DFT results

Within r²SCAN, a neutral P vacancy in La3NPBi (P21/m) (24-atom cell) is found to have a mean outward relaxation of the nearest neighbours around the defect of 0.037 Å and a largest atomic shift in the host crystal of 0.061 Å.
The Vac$_\text{Se}^{×}$ defect (site 3 of 3) in ordered ZrSe$_{1.5}$Te$_{0.5}$ (No. 12) (36-atom supercell) was studied in r2SCAN+D3(BJ), where its mean outward relaxation of the nearest neighbours around the defect equals 0.358 Å and its largest atomic shift in the host crystal equals 0.379 Å.
Within r²SCAN, a neutral Te vacancy in MgZnSeTe (R3m) (28-atom cell) is found to have a mean outward relaxation of the nearest neighbours around the defect of -0.280 Å and a largest atomic shift in the host crystal of 0.591 Å.
The Vac$_\text{O}^{×}$ defect (next to 1 Ta and 1 Ti) in K$_{3}$TiTa$_{2}$O$_{9}$ (No. 164) (30-atom supercell) was studied in r²SCAN, where its mean outward relaxation of the nearest neighbours around the defect equals 0.299 Å and its largest atomic shift in the host crystal equals 0.303 Å.
The Vac$_\text{Rh}^{×}$ defect (site 1 of 3) in Sr$_{2}$Rh$_{4}$Sn$_{3}$Sb (No. 115) (30-atom supercell) was studied in r²SCAN, where its mean outward relaxation of the nearest neighbours around the defect equals -0.158 Å and its largest atomic shift in the host crystal equals 0.179 Å.
Within r²SCAN, the In$_\text{Zn}^{×}$ defect in AgZn$_{4}$In (No. 216) (24-atom supercell) is found to have a mean outward relaxation of the nearest neighbours around the defect of 0.102 Å and a largest atomic shift in the host crystal of 0.142 Å.
Within r²SCAN, the Vac$_\text{Na}^{×}$ defect in NaIrS$_{2}$ (No. 164) (36-atom supercell) is found to have a mean outward relaxation of the nearest neighbours around the defect of 0.002 Å and a largest atomic shift in the host crystal of 0.086 Å.
The Vac$_\text{Cu}^{×}$ defect in MnCuZn$_{6}$ (No. 123) (32-atom supercell) was studied in r²SCAN, where its mean outward relaxation of the nearest neighbours around the defect equals -0.038 Å and its largest atomic shift in the host crystal equals 0.090 Å.
A neutral Fe-on-Al antisite in Fe2Ir4GaAl (P4/mmm) (32-atom cell) was studied in GGA-PBEsol, where its mean outward relaxation of the nearest neighbours around the defect equals 0.022 Å and its largest atomic shift in the host crystal equals 0.059 Å.
Within r²SCAN, the Vac$_\text{In}^{×}$ defect (site 3 of 5) in In$_{5}$GaN$_{6}$ (No. 8) (36-atom supercell) is found to have a mean outward relaxation of the nearest neighbours around the defect of 0.221 Å and a largest atomic shift in the host crystal of 0.239 Å.
The Vac$_\text{Mg}^{×}$ defect in Mg$_{3}$Ag$_{3}$Sn (No. 176) (28-atom supercell) was studied in r²SCAN, where its mean outward relaxation of the nearest neighbours around the defect equals -0.055 Å and its largest atomic shift in the host crystal equals 0.237 Å.
A neutral Br vacancy (site 2 of 2) in CsK2Br3 (Immm) (30-atom cell) was studied in HSE, where its mean outward relaxation of the nearest neighbours around the defect equals 0.031 Å and its largest atomic shift in the host crystal equals 0.146 Å.
The Vac$_\text{La}^{×}$ defect in CsLaTe$_{2}$ (No. 166) (28-atom supercell) was studied in r²SCAN, where its mean outward relaxation of the nearest neighbours around the defect equals 0.010 Å and its largest atomic shift in the host crystal equals 0.089 Å.
The Vac$_\text{Zr}^{×}$ defect (12-fold site) in Zr$_{4}$PdAg (No. 123) (24-atom supercell) was studied in r²SCAN, where its mean outward relaxation of the nearest neighbours around the defect equals -0.106 Å and its largest atomic shift in the host crystal equals 0.270 Å.
Within r²SCAN, the Mg$_\text{Ca}^{×}$ defect (site 1 of 2) in Ca$_{3}$MgIn$_{12}$ (No. 123) (32-atom supercell) is found to have a mean outward relaxation of the nearest neighbours around the defect of -0.037 Å and a largest atomic shift in the host crystal of 0.062 Å.
Within r²SCAN, the Vac$_\text{S}^{×}$ defect in Pb$_{4}$SSe$_{2}$Te (No. 2) (32-atom supercell) is found to have a mean outward relaxation of the nearest neighbours around the defect of -0.007 Å and a largest atomic shift in the host crystal of 0.071 Å.
Within r²SCAN, the Vac$_\text{Nb}^{×}$ defect (site 1 of 5) in TaNb$_{14}$Mo (No. 123) (32-atom supercell) is found to have a mean outward relaxation of the nearest neighbours around the defect of -0.142 Å and a largest atomic shift in the host crystal of 0.143 Å.
Within r2SCAN+rVV10, the Mo$_\text{Se}^{×}$ defect (site 7 of 8) in Ta$_{2}$WMoSe$_{8}$ (No. 1) (24-atom supercell) is found to have a mean outward relaxation of the nearest neighbours around the defect of -0.125 Å and a largest atomic shift in the host crystal of 0.142 Å.
The Te$_\text{Y}^{×}$ defect (next to 3 Se and 3 Te) in Y$_{8}$PTe$_{4}$Se$_{3}$ (No. 166) (32-atom supercell) was studied in r²SCAN, where its mean outward relaxation of the nearest neighbours around the defect equals 0.304 Å and its largest atomic shift in the host crystal equals 0.674 Å.
Within r²SCAN, the Vac$_\text{Mg}^{×}$ defect (site 1 of 2) in Mg$_{3}$Pd$_{12}$Al (No. 123) (32-atom supercell) is found to have a mean outward relaxation of the nearest neighbours around the defect of -0.045 Å and a largest atomic shift in the host crystal of 0.104 Å.
A neutral Au vacancy in Cs3Au2I (P4/mmm) (24-atom cell) was studied in r²SCAN (remark: doubtful: the result may have an error that comes from the set-up or the analysis), where its mean outward relaxation of the nearest neighbours around the defect equals 0.034 Å.
The Vac$_\text{Co}^{×}$ defect (next to 8 Co, 1 Mo and 3 Ta) in Ta$_{2}$MoCo$_{9}$ (No. 164) (36-atom supercell) was studied in r²SCAN, where its mean outward relaxation of the nearest neighbours around the defect equals -0.013 Å and its largest atomic shift in the host crystal equals 0.091 Å.
Within GGA-PBEsol, the Va$_\text{V}^{×}$ defect in GdV$_{4}$Mn$_{3}$O$_{12}$ (No. 204) (40-atom supercell) is found to have a mean outward relaxation of the nearest neighbours around the defect of 0.138 Å and a largest atomic shift in the host crystal of 0.360 Å.
The Vac$_\text{Sc}^{×}$ defect in ScAgZn$_{2}$ (No. 225) (32-atom supercell) was studied in r²SCAN, where its mean outward relaxation of the nearest neighbours around the defect equals -0.299 Å and its largest atomic shift in the host crystal equals 0.299 Å.